Crystal	Case	Theory	Remark	Result
pristine Ir(111)	reaction Hf(NMe2)4 → C8H23HfN4* + H* (by C-H scission; Hf(NMe2)4 = tetrakis(dimethylamido)hafnium), simulation cell cross-section 1.02 nm²	RPBE//r2SCAN+rVV10	r2SCAN+rVV10 missed its lab check on barriers; crowded by its periodic images	activation energy from the adsorbed state 1.20 eV; transition-state energy relative to the separated reactants 1.13 eV
amorphous SiO₂ with 4.1 OH per 100 Å² of surface	reaction Mo(PhEt)2 → Mo(PhEt)* + PhEt (Mo(PhEt)2 = bis(ethylbenzene)molybdenum), surface cell area 1.45 nm², p = 10 Pa	transition-state theory on r2SCAN+rVV10	this method missed its lab check on sticking probabilities; a lower path may exist; from a constrained structure, not a true saddle; one patch of a glass that a learned potential made; the slab has a lower form; with estimated vibrations	log10 of the site-normalized net reaction rate in s⁻¹ at 150 °C, with competing channels neglected -16.2
bare Ru(0001)	reaction Ru(EtCp)2 → C14H17Ru* + H* (by C-H scission; Ru(EtCp)2 = bis(ethylcyclopentadienyl)ruthenium) at a full inhibitor layer of FC6H4NH2 (bound by FC6H4NH2 → C6H5NF* + ½ H2; 2.5 per nm²), less one molecule per cell,, 1.57 nm² cell, gas at 10 Pa	transition-state theory on r2SCAN+rVV10	not checked against measurements; with estimated vibrations	Arrhenius activation energy for reaction from the adsorbed state (250 °C) 0.27 eV; log10(ν / s⁻¹) of the reaction out of the adsorbed state at 250 °C 12.8; log k (base 10, k in s⁻¹) for the surface reaction from the adsorbed state at 250 °C 10.2; lg(k_rev/s⁻¹), T = 250 °C 6.8; decadic logarithm of the reaction probability per incident molecule at 250 °C 0.0
amorphous MoO3 with 4.1 OH per nm² (a model of molybdenum's native oxide)	reaction [C4H9S]* + Ru(tmm)(CO)3 → [C4H9S]Ru(tmm)(CO)2* + CO (Ru(tmm)(CO)3 = tricarbonyl(trimethylenemethane)ruthenium) at a full inhibitor layer of butanethiol (bound by BuSH + OH* → C4H9S* + H2O; 4.1 per nm²), less one molecule per cell,, 1.46 nm² cell, gas at 10 Pa	transition-state theory on HSE06-D3(BJ)//r2SCAN+rVV10	not checked against measurements; from a constrained structure, not a true saddle; one patch of a glass that a learned potential made; with estimated vibrations	log10 of the site-normalized net reaction rate in s⁻¹ at 150 °C, with competing channels neglected -15.7; log10 of the site-normalized net reaction rate in s⁻¹ at 250 °C, with competing channels neglected -12.8; log10 of the site-normalized net reaction rate in s⁻¹ at 350 °C, with competing channels neglected -10.8
amorphous HfO₂ with 6.7 OH per 100 Å² of surface	(cyclopentadienyl)tris(dimethylamido)hafnium adsorbed on a full inhibitor layer of 1,2,4-triazole (bound by triazole + OH* → C2H2N3* + H2O; 4.2 per nm²), less one molecule per cell,, simulation cell cross-section 1.19 nm²	optB88-vdW//r2SCAN+rVV10	not checked against measurements; one patch of a glass that a learned potential made	non-dissociative adsorption energy (negative if bound) -1.22 eV
pristine Co(0001)	reaction Ru(acac)3 → Ru(acac)2* + acac* (Ru(acac)3 = tris(acetylacetonato)ruthenium), surface cell area 1.47 nm², p = 10 Pa	transition-state theory on rev-vdW-DF2//r2SCAN+rVV10	this method missed its lab check on sticking probabilities; crowded by its periodic images; from a constrained structure, not a true saddle; the adsorbed molecule has a nearly broken bond; with estimated vibrations	Arrhenius activation energy for reaction from the adsorbed state (250 °C) 0.43 eV; log k (base 10, k in s⁻¹) for the surface reaction from the adsorbed state at 250 °C 7.5; log10(forward TOF / s⁻¹) at 250 °C, without the back reaction 4.1
clean TiN(100)	reaction [C4H3S]* + Mo(CO)6 → [C4H3S]Mo(CO)5* + CO at a full inhibitor layer of thiophene (bound by thiophene → C4H3S* + ½ H2; 3.9 per nm²), simulation cell cross-section 1.78 nm²	rev-vdW-DF2//r2SCAN+rVV10	not checked against measurements; other bonds change too	ΔEr for forming the adsorbed products from the non-interacting reactants 0.88 eV; ΔE, separated reactants → separated products 0.69 eV
Cu(100) surface with a c(2×2) half layer of Cl in fourfold hollows	reaction Mo(CO)6 → Mo(CO)5* + CO* (and then CO leaves to the gas), simulation cell cross-section 1.01 nm²	r2SCAN+rVV10	this method missed its lab check on barriers	activation energy from the adsorbed state 1.46 eV; transition-state energy relative to the separated reactants 1.05 eV
amorphous Al₂O₃ with 7.2 OH per 100 Å² of surface	MoO2Cl2 adsorbed on a full inhibitor layer of octylphosphonic acid (bound by OctPO3H2 → OctPO3H2*; 4.5 per nm²), surface cell area 1.11 nm², p = 10 Pa	transition-state theory on optB88-vdW//r2SCAN+rVV10	not checked against measurements; one patch of a glass that a learned potential made; the reference layer relaxed to a lower form; the slab has a lower form; with estimated vibrations	log10 θeq of the intact molecule at 400 °C, neglecting reactions -9.5
hydroxylated h-La₂O₃(0001) with 10.0 OH nm⁻²	reaction MoO2Cl2 → MoO2Cl* + Cl* at a full inhibitor layer of butanethiol (bound by BuSH + OH* → C4H9S* + H2O; 5.8 per nm²), less one molecule per cell,, surface cell area 1.20 nm², p = 10 Pa	transition-state theory on HSE06-D3(BJ)//r2SCAN+rVV10	not checked against measurements; from a constrained structure, not a true saddle; the slab has a lower form; the surface has many forms, and lower ones may exist; the top may be a constrained point on the way into the layer; the top of the way in, as none of the reaction's own was located; with estimated vibrations	log k (base 10, k in s⁻¹) for the surface reaction from the adsorbed state at 400 °C 10.7
OH-terminated wz-CoO(0001), 5.7 bridge-bonded OH per nm², a model for cobalt's native oxide	bis(ethylcyclopentadienyl)ruthenium adsorbed on a full inhibitor layer of 3-hexyne (bound by hexyne + H* → C6H11*; 2.8 per nm²), surface cell area 1.40 nm², p = 10 Pa	transition-state theory on r2SCAN+rVV10	not checked against measurements; with estimated vibrations	log10 θeq of the intact molecule at 250 °C, neglecting reactions -8.8
hydroxylated rutile SnO₂(110) (4.7 terminal and 4.7 bridging OH per nm²)	reaction O-H* + RuO4 → O-RuO3(OH)*, simulation cell cross-section 1.29 nm²	ωB97M-V//r2SCAN+rVV10	not checked against measurements; includes a surface proton's move; its electronic state is in doubt; sensitive to the slab's thickness; the product is barely a minimum	ΔEr for forming the adsorbed products from the non-interacting reactants 0.75 eV
bare W(110)	reaction W(CO)6 → W(CO)5* + CO* at a full inhibitor layer of butanethiol (bound by BuSH → C4H9S* + ½ H2; 6.1 per nm²), less one molecule per cell,, 1.48 nm² cell, gas at 10 Pa	transition-state theory on optB88-vdW//r2SCAN+rVV10	not checked against measurements; a structure isn't fully relaxed; an upper limit; from a constrained structure, not a true saddle; the final products' energy is unknown; the reference layer relaxed to a lower form; the top may be a constrained point on the way into the layer; the true top may be higher; with estimated vibrations	log10 of the site-normalized net reaction rate in s⁻¹ at 150 °C, with competing channels neglected -28.3; log10 of the site-normalized net reaction rate in s⁻¹ at 250 °C, with competing channels neglected -23.1; log10 of the site-normalized net reaction rate in s⁻¹ at 350 °C, with competing channels neglected -19.4
β-Si3N4(0001) with 6.0 OH and 6.0 NH per nm², carrying the product of Ru(chd)(CO)3 → Ru(chd)(CO)2* + CO	reaction Ru(chd)(CO)2* + H2 → RuH(CO)2(chd·H)* (and then RuC8H10O2 leaves to the gas), simulation cell cross-section 1.50 nm²	optB88-vdW//r2SCAN+rVV10	not checked against measurements; the reference surface relaxed to a lower form; the slab has a lower form	ΔEr for forming the adsorbed products from the non-interacting reactants -0.43 eV; ΔE, separated reactants → separated products 0.46 eV; energy required to desorb the gaseous product 0.89 eV
NH₂- and H-passivated Si(100)-(2×1) with one of each on every dimer and the NH₂ groups lined up on a single side of the row	reaction Si-H* + RuCp2 → Si-Ru(C5H5)* + CpH (RuCp2 = bis(cyclopentadienyl)ruthenium), surface cell area 1.18 nm², p = 10 Pa	transition-state theory on optB88-vdW//r2SCAN+rVV10	r2SCAN+rVV10 missed its lab check on sticking probabilities	log k (base 10, k in s⁻¹) for the surface reaction from the adsorbed state at 250 °C -6.2
pristine cubic TaN(100), distorted	reaction Ru(EtCp)(NC4H4) → Ru(EtCp)* + NC4H4* (Ru(EtCp)(NC4H4) = (ethylcyclopentadienyl)(pyrrolyl)ruthenium), simulation cell cross-section 1.54 nm²	rev-vdW-DF2//r2SCAN+rVV10	r2SCAN+rVV10 missed its lab check on barriers; a higher saddle may lie on the way; a structure isn't fully relaxed; its electronic state is in doubt; the ideal slab's distortion is peculiar to this cell	transition-state energy relative to the separated reactants -2.54 eV